First-principles data

[rVV10] In₄Sb₂S₃ in P3̄m1, #164: calculated energy gap = 0.00 eV
[PET-MAD-S 1.6 (machine-learned potential)] TaTi₂Si₃C₆ in P3m1, #156: modulus of rigidity (Hill average) = 108.8 GPa, polycrystalline Young's modulus (Hill) = 274.1 GPa, elastic stiffness coefficient c11 = 360.8 GPa, elastic stiffness coefficient c12 = 102.4 GPa, elastic stiffness coefficient c13 = 96.57 GPa, elastic stiffness coefficient c33 = 399.4 GPa
[r2SCAN] intermetallic La₃AuGa₂ in P4/mmm, #123, (001) plane strained biaxially by -0.75% (remark: without LO-TO splitting): highest-frequency Γ mode without LO–TO splitting = 135 cm^-1
[PBEsol] ilmenite-type ZnSnO3 in R-3: V/N = 11.4 Å³ per atom
[r2SCAN+rVV10] HfPbGe₂O₈ in Pmmm, #47: calculated energy gap = 1.13 eV
[PBEsol] ZrRhAu2 in P4/mmm: V/N = 16.8 Å³ per atom
[PET-OMat-S (machine-learned potential)] CuVO3 in Cmcm: frequency of the lowest Γ-point optical mode (negative values denote imaginary frequencies) = -488.9 cm^-1
[PBEsol] YCu in P63/mmc: frequency of the lowest Γ-point optical mode (negative values denote imaginary frequencies) = 33.06 cm^-1